DFT results

* NbMnNiGa (F-43m): PBEsol density of states within about 0.4 eV of the Fermi energy 0.876 states/eV per atom
* RuNiCu (#156), neutral Ni(Cu) defect, 27-site supercell: HISS density of states within about 0.4 eV of the Fermi energy 0.678 states/eV per atom
* LiZnCdGaSe4 (#82): PBEsol harmonic mean of the directional hole effective masses 0.376 m_0, G_Hill 19.02 GPa, Young's modulus (Voigt–Reuss–Hill average) 50.42 GPa, maximum zone-centre vibrational frequency of the computational cell 346.7 cm⁻¹, excess enthalpy over a mechanical mixture of I-42m LiZn2GaSe4 and I-42m LiCd2GaSe4 -0.972 meV per atom, Poisson's ratio ν_H in the Hill approximation 0.325
* In5Ga2As2Sb5 (#8), Mg(In) defect (site 3 of 5), 1-in-15 replacement: rev-vdW-DF2 (remark: doubtful: it includes the strain energy of another functional's geometry) energy of substitution -0.03 eV
* Pt2GeSn(100) surface (#59), d_slab = 6.0 Å: LDA (remark: doubtful: it includes the strain energy of another functional's geometry) γ_surf 1.36 J m⁻²
* WNi8(001) surface (#139), d_slab = 3.5 Å: r2SCAN workfunction 4.98 eV
* ScCu2O4 (I41/a), neutral He interstitial, 28-atom cell: HSE06 density of states within about 0.4 eV of the Fermi energy 0.007 states/eV per atom, M_tot per cell 4 μB, maximum atom-resolved spin moment 0.695 μB
* elemental silicon (Si) (#11), Ga(Si) defect (site 6 of 9), 1-in-36 replacement: LDA (remark: doubtful: it includes the strain energy of another functional's geometry) energy of substitution 0.76 eV
* Pd6AuZn2, (010) film, about 11 Å thick ({001} on the underlying tetragonal axes), with Ni for the outermost Pd: r2SCAN density of states within about 0.2 eV of the Fermi energy 0.703 states/eV per atom, spin polarisation in the vicinity of the Fermi level -50.10 %, maximum atom-resolved spin moment 0.972 μB
* Pd6AgSb (P4/mmm): r2SCAN density of states within about 0.4 eV of the Fermi energy 0.729 states/eV per atom
* Hf2Zr2C3 (#2): HSE06 density of states within about 0.4 eV of the Fermi energy 0.267 states/eV per atom
* WPd2 (Immm), (100) surface, 5.5 Å film: r2SCAN γ_surf 2.21 J m⁻²